| Crystal | Case | Method | Remark | Result |
|---|---|---|---|---|
| GeCl₄ adsorbed on clean cubic TaN(100) (distorted) | coverage 0.65 per nm², reacted: split into GeCl2 (on Ta) and 2 × Cl (on Ta), 2 Ge-Cl bonds opened | r2SCAN+rVV10 | this method missed its lab check; the thin slab distorts; the surface is metastable, as it has a lower form; other products may be lower | energy change on reactive adsorption of the gas-phase molecule (negative if exothermic) -6.59 eV |
| TiO₂ in the rutile structure with Ti partially replaced by Ga and Ta (1 and 1, respectively, in 8 formula units) | lowest arrangement found, stress-free, space group Cm, the ideal rutile cell's axes a ≤ b, single domain at 0 K and fixed strain | PBEsol | the same calculation in r2SCAN+rVV10 missed its lab check; the cell is polar, so this may be a frozen ferroelectric's response; undoped rutile TiO2 comes out much too soft | b-axis relative permittivity between −1 and +1 MV/cm 154; electric-field-induced polarisation at 1 MV/cm along the stiffer of +b and −b 12.99 μC/cm2; stored energy density ∫E dP from 0 to 1 MV/cm along b, on the stiffer side of the P–E curve 6.13 J/cm³; induced dipole moment per unit volume at 1 MV/cm along the dielectrically softer sense of b 14.08 μC/cm2; charged energy density for a b-axis field of 1 MV/cm with the dielectrically softer polarity 6.81 J/cm³ |
| SiI₂* → SiI* + I* step on ruthenium/silicon-terminated CsCl-type RuSi(110) | - | rev-vdW-DF2 | - | breaking Si-I bond distance at the TS 2.65 angstrom; magnitude of the TS imaginary frequency with the slab atoms held fixed 17 cm-1; q_ads(TS), net Bader charge 0.10 e; ΔE_ZPE‡ for the forward reaction 0.01 eV |
| SnO₂ (P42/mnm) doped on the Sn site at an atomic ratio Bi/(Bi+Sn) of 4.17% (1.1×10²¹ cm⁻³) | periodic array of neutral dopants, at the undoped r2SCAN lattice, no spin-orbit coupling | r2SCAN | not checked against measurements; its carriers are neither clearly free nor bound | mean energy of the minority-spin Bi s level in the conduction band (above the valence band edge) 1.87 eV; bottom of the minority-spin Bi s level in the conduction band (above the valence band edge) 1.74 eV; top of the minority-spin Bi s level in the conduction band (above the valence band edge) 1.97 eV; filling of the minority-spin Bi s level in the conduction band 0.0 %; share on Bi of the minority-spin Bi s level in the conduction band 30 % |